compound & case & method & remark & result \\
\hline
atomic F on the Si-terminated C54-TiSi2(111) surface precovered with 17.6 Si atoms/nm² & 1.36 nm² cell & rev-vdW-DF2 & this method missed its lab check on clean surfaces; the surface itself rearranges; the layer rearranges into a lower form than its reference; the layer has a lower arrangement that the search missed; the search may have missed a lower arrangement of the layer & Ead (negative = bound) -5.63 eV; change in adsorbate binding energy from the clean surface (positive = weakened, negative = strengthened) -0.61 eV \\
cubic GaAs & platinum-on-gallium substitution (PtGa), charge -1, no free-carrier scattering, 1e20 defects/cm³, 300 K, relaxation-time approximation & HSE06 (partly with r2SCAN force constants) + T-matrix and Boltzmann transport & the same calculation in r2SCAN missed its lab check on dopants that give free carriers; the defect's scattering is probably a little low; rough, as its electronic state depends on the k-points; the force constants are rough & frequency up to which the spectral thermal conductivity integrates to 50% of κ_lat 1.9 THz; phonon mean free path at 50% cumulative thermal conductivity 69 nm \\